Relaxed structures from a DFT study of adsorbed atomic C on the (110) surface of RuAl (Pm-3m); unreconstructed, with the step along [1-11], on the vicinal (5 4 -1) surface with terraces 10.9 Å wide, one C per 10.3 Å of step

They can include metastable forms, forms that only their symmetry keeps from distorting, and reference structures, such as a clean host or a free molecule. Many lattices were held, and may come from another functional.

A slab (23 Al and 23 Ru atoms), relaxed in PBEsol with the first 22 atoms held:
46
Lattice="5.1574 0 0 0 11.1412 0 0 0 24.1" pbc="T T F"
Al 0.86 7.162 5.496
Ru 3.438 7.162 5.496
Ru 1.719 9.55 5.955
Al 4.298 9.55 5.955
Ru 0 0.796 6.415
Al 2.579 0.796 6.415
Al 0.86 3.183 6.874
Ru 3.438 3.183 6.874
Ru 1.719 5.571 7.334
Al 4.298 5.571 7.334
Ru 0 7.958 7.793
Al 2.579 7.958 7.793
Al 0.86 10.345 8.253
Ru 3.438 10.345 8.253
Ru 1.719 1.592 8.712
Al 4.298 1.592 8.712
Ru 0 3.979 9.172
Al 2.579 3.979 9.172
Al 0.86 6.366 9.631
Ru 3.438 6.366 9.631
Ru 1.719 8.754 10.091
Al 4.298 8.754 10.091
Al 2.573 11.135 10.532
Ru 5.148 11.137 10.537
Al 0.856 2.377 10.975
Ru 3.435 2.38 10.982
Ru 1.677 4.781 11.465
Al 4.252 4.787 11.493
Al 2.56 7.148 11.927
Ru 5.127 7.158 11.921
Al 0.825 9.541 12.371
Ru 3.402 9.545 12.369
Ru 1.7 0.782 12.802
Al 4.279 0.778 12.829
Ru 0.008 3.17 13.238
Al 2.587 3.154 13.201
Al 0.766 5.6 13.781
Ru 3.321 5.563 13.888
Al 4.294 7.941 14.22
Ru 1.721 7.982 14.185
Ru 5.147 10.324 14.649
Al 2.575 10.364 14.673
Al 0.788 1.545 15.083
Ru 3.38 1.636 15.08
Ru 1.859 3.887 15.429
Al 4.457 3.925 15.513

A slab (46 Al, 1 C and 46 Ru atoms), relaxed in PBEsol with the first 44 atoms held:
93
Lattice="10.3147 0 0 0 11.1412 0 0 0 24.1" pbc="T T F"
Al 0.86 7.162 5.496
Ru 3.438 7.162 5.496
Al 6.017 7.162 5.496
Ru 8.596 7.162 5.496
Ru 1.719 9.55 5.955
Al 4.298 9.55 5.955
Ru 6.876 9.55 5.955
Al 9.455 9.55 5.955
Ru 0 0.796 6.415
Al 2.579 0.796 6.415
Ru 5.157 0.796 6.415
Al 7.736 0.796 6.415
Al 0.86 3.183 6.874
Ru 3.438 3.183 6.874
Al 6.017 3.183 6.874
Ru 8.596 3.183 6.874
Ru 1.719 5.571 7.334
Al 4.298 5.571 7.334
Ru 6.876 5.571 7.334
Al 9.455 5.571 7.334
Ru 0 7.958 7.793
Al 2.579 7.958 7.793
Ru 5.157 7.958 7.793
Al 7.736 7.958 7.793
Al 0.86 10.345 8.253
Ru 3.438 10.345 8.253
Al 6.017 10.345 8.253
Ru 8.596 10.345 8.253
Ru 1.719 1.592 8.712
Al 4.298 1.592 8.712
Ru 6.876 1.592 8.712
Al 9.455 1.592 8.712
Ru 0 3.979 9.172
Al 2.579 3.979 9.172
Ru 5.157 3.979 9.172
Al 7.736 3.979 9.172
Al 0.86 6.366 9.631
Ru 3.438 6.366 9.631
Al 6.017 6.366 9.631
Ru 8.596 6.366 9.631
Ru 1.719 8.754 10.091
Al 4.298 8.754 10.091
Ru 6.876 8.754 10.091
Al 9.455 8.754 10.091
Al 2.569 -0.001 10.543
Ru 5.154 11.131 10.526
Al 7.735 11.134 10.527
Ru 10.305 11.139 10.538
Al 0.862 2.378 10.987
Ru 3.432 2.386 10.985
Al 6.006 2.382 10.987
Ru 8.59 2.379 10.983
Ru 1.686 4.775 11.458
Al 4.259 4.778 11.506
Ru 6.841 4.777 11.467
Al 9.419 4.779 11.502
Al 2.561 7.147 11.92
Al 7.713 7.149 11.931
Ru 5.127 7.156 11.91
Ru 10.28 7.166 11.908
Ru 3.408 9.538 12.366
Al 5.989 9.533 12.372
Ru 8.568 9.547 12.368
Al 0.836 9.553 12.376
Ru 1.718 0.797 12.843
Al 4.301 0.769 12.777
Ru 6.865 0.771 12.795
Al 9.44 0.777 12.842
Al 7.753 3.144 13.202
Al 2.601 3.168 13.231
Ru 0.03 3.168 13.274
Ru 5.161 3.161 13.281
Al 0.761 5.613 13.731
Al 5.923 5.611 13.769
Ru 3.331 5.594 13.887
Ru 8.472 5.564 13.89
Al 9.448 7.931 14.217
Ru 1.719 7.965 14.181
Al 4.3 7.958 14.215
Ru 6.88 7.988 14.192
Ru 5.14 10.347 14.641
Al 2.555 10.318 14.683
Ru 10.294 10.31 14.653
Al 7.729 10.366 14.678
Al 0.782 1.527 15.106
Al 5.991 1.543 15.076
Ru 3.419 1.572 15.136
Ru 8.545 1.636 15.1
Ru 7.028 3.904 15.418
Ru 1.834 3.901 15.511
Al 9.592 3.929 15.543
Al 4.481 3.997 15.551
C 2.946 2.791 16.465

A slab (46 Al, 1 C and 46 Ru atoms), relaxed in PBEsol with the first 44 atoms held:
93
Lattice="10.3147 0 0 0 11.1412 0 0 0 24.1" pbc="T T F"
Al 0.86 7.162 5.496
Ru 3.438 7.162 5.496
Al 6.017 7.162 5.496
Ru 8.596 7.162 5.496
Ru 1.719 9.55 5.955
Al 4.298 9.55 5.955
Ru 6.876 9.55 5.955
Al 9.455 9.55 5.955
Ru 0 0.796 6.415
Al 2.579 0.796 6.415
Ru 5.157 0.796 6.415
Al 7.736 0.796 6.415
Al 0.86 3.183 6.874
Ru 3.438 3.183 6.874
Al 6.017 3.183 6.874
Ru 8.596 3.183 6.874
Ru 1.719 5.571 7.334
Al 4.298 5.571 7.334
Ru 6.876 5.571 7.334
Al 9.455 5.571 7.334
Ru 0 7.958 7.793
Al 2.579 7.958 7.793
Ru 5.157 7.958 7.793
Al 7.736 7.958 7.793
Al 0.86 10.345 8.253
Ru 3.438 10.345 8.253
Al 6.017 10.345 8.253
Ru 8.596 10.345 8.253
Ru 1.719 1.592 8.712
Al 4.298 1.592 8.712
Ru 6.876 1.592 8.712
Al 9.455 1.592 8.712
Ru 0 3.979 9.172
Al 2.579 3.979 9.172
Ru 5.157 3.979 9.172
Al 7.736 3.979 9.172
Al 0.86 6.366 9.631
Ru 3.438 6.366 9.631
Al 6.017 6.366 9.631
Ru 8.596 6.366 9.631
Ru 1.719 8.754 10.091
Al 4.298 8.754 10.091
Ru 6.876 8.754 10.091
Al 9.455 8.754 10.091
Al 2.565 11.139 10.545
Ru 5.148 11.137 10.536
Al 7.74 11.126 10.54
Ru 10.305 11.127 10.555
Al 0.859 2.359 10.985
Ru 3.433 2.381 10.984
Al 6.011 2.376 10.973
Ru 8.587 2.387 10.978
Ru 1.675 4.772 11.459
Al 4.252 4.789 11.492
Ru 6.832 4.778 11.467
Al 9.409 4.788 11.493
Al 2.565 7.141 11.926
Al 7.724 7.137 11.918
Ru 5.135 7.16 11.917
Ru 10.287 7.151 11.918
Al 0.84 9.514 12.358
Ru 3.405 9.54 12.364
Al 5.973 9.549 12.375
Ru 8.559 9.525 12.428
Al 4.286 0.768 12.832
Ru 6.856 0.782 12.797
Al 9.419 0.805 12.813
Ru 1.697 0.76 12.863
Ru 0 3.173 13.235
Al 2.577 3.154 13.208
Ru 5.157 3.169 13.232
Al 7.736 3.152 13.206
Al 0.769 5.585 13.777
Al 5.919 5.595 13.777
Ru 3.326 5.557 13.882
Ru 8.472 5.569 13.892
Al 4.302 7.938 14.216
Al 9.475 7.901 14.229
Ru 1.736 7.957 14.173
Ru 6.883 7.975 14.171
Al 2.605 10.332 14.686
Ru 5.146 10.321 14.666
Al 7.693 10.387 14.689
Ru 10.295 10.295 14.867
Al 0.788 1.597 15.097
Ru 3.395 1.632 15.076
Al 5.955 1.554 15.08
Ru 8.538 1.649 15.073
Ru 1.866 3.895 15.447
Ru 7.015 3.905 15.43
Al 4.459 3.927 15.514
Al 9.616 3.939 15.515
C 10.308 9.953 16.525

A slab (46 Al, 1 C and 46 Ru atoms), relaxed in PBEsol with the first 44 atoms held:
93
Lattice="10.3147 0 0 0 11.1412 0 0 0 24.1" pbc="T T F"
Al 0.86 7.162 5.496
Ru 3.438 7.162 5.496
Al 6.017 7.162 5.496
Ru 8.596 7.162 5.496
Ru 1.719 9.55 5.955
Al 4.298 9.55 5.955
Ru 6.876 9.55 5.955
Al 9.455 9.55 5.955
Ru 0 0.796 6.415
Al 2.579 0.796 6.415
Ru 5.157 0.796 6.415
Al 7.736 0.796 6.415
Al 0.86 3.183 6.874
Ru 3.438 3.183 6.874
Al 6.017 3.183 6.874
Ru 8.596 3.183 6.874
Ru 1.719 5.571 7.334
Al 4.298 5.571 7.334
Ru 6.876 5.571 7.334
Al 9.455 5.571 7.334
Ru 0 7.958 7.793
Al 2.579 7.958 7.793
Ru 5.157 7.958 7.793
Al 7.736 7.958 7.793
Al 0.86 10.345 8.253
Ru 3.438 10.345 8.253
Al 6.017 10.345 8.253
Ru 8.596 10.345 8.253
Ru 1.719 1.592 8.712
Al 4.298 1.592 8.712
Ru 6.876 1.592 8.712
Al 9.455 1.592 8.712
Ru 0 3.979 9.172
Al 2.579 3.979 9.172
Ru 5.157 3.979 9.172
Al 7.736 3.979 9.172
Al 0.86 6.366 9.631
Ru 3.438 6.366 9.631
Al 6.017 6.366 9.631
Ru 8.596 6.366 9.631
Ru 1.719 8.754 10.091
Al 4.298 8.754 10.091
Ru 6.876 8.754 10.091
Al 9.455 8.754 10.091
Al 2.574 11.132 10.542
Ru 5.151 11.137 10.537
Al 7.736 11.131 10.536
Ru 10.31 11.134 10.533
Al 0.861 2.371 10.982
Ru 3.437 2.379 10.978
Al 6.013 2.378 10.974
Ru 8.59 2.392 10.974
Ru 1.682 4.775 11.465
Al 4.258 4.785 11.492
Ru 6.841 4.78 11.466
Al 9.418 4.796 11.5
Al 2.578 7.137 11.883
Al 7.722 7.148 11.929
Ru 5.133 7.158 11.922
Ru 10.296 7.165 11.947
Al 0.833 9.538 12.364
Ru 3.4 9.542 12.396
Al 5.989 9.54 12.369
Ru 8.579 9.542 12.394
Ru 1.69 0.759 12.83
Al 4.279 0.785 12.832
Ru 6.85 0.78 12.798
Al 9.419 0.815 12.787
Al 2.59 3.143 13.196
Al 7.75 3.142 13.202
Ru 0.013 3.174 13.242
Ru 5.171 3.174 13.237
Al 0.758 5.585 13.788
Al 5.918 5.606 13.779
Ru 3.319 5.567 13.879
Ru 8.466 5.555 13.905
Al 4.316 7.939 14.239
Ru 6.871 7.98 14.187
Al 9.42 7.908 14.256
Ru 1.733 7.957 14.253
Ru 5.16 10.331 14.649
Ru 10.299 10.329 14.694
Al 2.615 10.387 14.712
Al 7.716 10.367 14.68
Al 0.812 1.567 15.104
Al 5.968 1.555 15.084
Ru 8.562 1.627 15.084
Ru 3.402 1.655 15.092
Ru 1.889 3.892 15.429
Ru 7.042 3.906 15.419
Al 9.637 3.924 15.528
Al 4.484 3.951 15.511
C 0.833 8.918 15.543

A slab (46 Al, 1 C and 46 Ru atoms), relaxed in PBEsol with the first 44 atoms held:
93
Lattice="10.3147 0 0 0 11.1412 0 0 0 24.1" pbc="T T F"
Al 0.86 7.162 5.496
Ru 3.438 7.162 5.496
Al 6.017 7.162 5.496
Ru 8.596 7.162 5.496
Ru 1.719 9.55 5.955
Al 4.298 9.55 5.955
Ru 6.876 9.55 5.955
Al 9.455 9.55 5.955
Ru 0 0.796 6.415
Al 2.579 0.796 6.415
Ru 5.157 0.796 6.415
Al 7.736 0.796 6.415
Al 0.86 3.183 6.874
Ru 3.438 3.183 6.874
Al 6.017 3.183 6.874
Ru 8.596 3.183 6.874
Ru 1.719 5.571 7.334
Al 4.298 5.571 7.334
Ru 6.876 5.571 7.334
Al 9.455 5.571 7.334
Ru 0 7.958 7.793
Al 2.579 7.958 7.793
Ru 5.157 7.958 7.793
Al 7.736 7.958 7.793
Al 0.86 10.345 8.253
Ru 3.438 10.345 8.253
Al 6.017 10.345 8.253
Ru 8.596 10.345 8.253
Ru 1.719 1.592 8.712
Al 4.298 1.592 8.712
Ru 6.876 1.592 8.712
Al 9.455 1.592 8.712
Ru 0 3.979 9.172
Al 2.579 3.979 9.172
Ru 5.157 3.979 9.172
Al 7.736 3.979 9.172
Al 0.86 6.366 9.631
Ru 3.438 6.366 9.631
Al 6.017 6.366 9.631
Ru 8.596 6.366 9.631
Ru 1.719 8.754 10.091
Al 4.298 8.754 10.091
Ru 6.876 8.754 10.091
Al 9.455 8.754 10.091
Al 2.574 11.133 10.542
Ru 5.152 11.134 10.54
Al 7.734 11.129 10.532
Ru 10.308 11.135 10.541
Al 0.852 2.377 10.987
Ru 3.418 2.38 11.001
Al 6.005 2.373 10.978
Ru 8.585 2.373 10.987
Al 4.276 4.763 11.443
Ru 1.696 4.772 11.46
Ru 6.85 4.771 11.456
Al 9.415 4.773 11.48
Al 2.548 7.16 11.935
Ru 5.115 7.151 11.916
Al 7.708 7.151 11.919
Ru 10.281 7.166 11.924
Al 0.839 9.539 12.388
Ru 3.409 9.531 12.382
Al 6 9.528 12.381
Ru 8.574 9.537 12.377
Ru 1.697 0.786 12.815
Al 4.27 0.778 12.827
Ru 6.855 0.768 12.796
Al 9.44 0.766 12.841
Al 7.729 3.134 13.224
Ru 5.145 3.174 13.236
Al 2.569 3.172 13.287
Ru 10.308 3.155 13.261
Al 0.648 5.544 13.668
Ru 3.443 5.607 13.823
Al 5.95 5.595 13.769
Ru 8.434 5.564 13.867
Al 9.469 7.936 14.238
Al 4.352 8.002 14.2
Ru 6.908 7.965 14.197
Ru 1.755 7.826 14.338
Ru 0.014 10.311 14.656
Al 2.574 10.335 14.676
Ru 5.167 10.358 14.654
Al 7.746 10.351 14.679
Al 0.842 1.575 15.121
Ru 3.417 1.585 15.091
Al 5.99 1.573 15.078
Ru 8.568 1.606 15.095
C 2.042 6.064 15.135
Ru 6.978 3.91 15.442
Al 4.381 3.87 15.504
Al 9.54 3.934 15.515
Ru 1.78 4.173 15.505
